Computed values

| compound | functional | W_sep [J/m2] |
|---|---|---|
| high-k/metal gate stack of TiN, 1.8 nm HfO₂ and 0.7 nm interfacial SiO₂ with 1 Ga at the cap plane, 3 atom(s) missing from the O plane and 4 missing from the contact plane | DFT (PBEsol) | 9.44 |
| TiC/HfO₂ (2.1 nm)/SiO₂ (0.5 nm) gate stack with 3 vacancies in the oxygen plane, 4 vacancies in the contact plane and 2 N plus 1 O in the second plane | DFT (PBEsol) | 9.70 |